First-principles data

Fe3Rh (P4/mmm); DFT-PBEsol; mean spin polarisation of a current that phonons alone scatter 73 %; largest spin polarisation along any direction of a current that phonons alone scatter 76 %; size of the mean spin polarisation of a current that phonons alone scatter 73 %; phonon-limited resistivity at 300 K along the best direction 8.00 μΩ cm
CoNi$_2$ (Immm, No. 71); DFT-PBEsol; mean spin polarisation of a current that phonons alone scatter 88 %; largest spin polarisation along any direction of a current that phonons alone scatter 92 %; size of the mean spin polarisation of a current that phonons alone scatter 88 %; phonon-limited resistivity at 300 K along the best direction 1.74 μΩ cm